Mn4NiRhGaSi (Pmm2) by LDA, by the generalised Bloch theorem => energy lowering from the most stable collinear to a spiral spin structure, calculated with generalised Bloch boundary conditions 8.2 meV per magnetic atom, spin-spiral wavelength λ (generalised Bloch theorem) 18 Å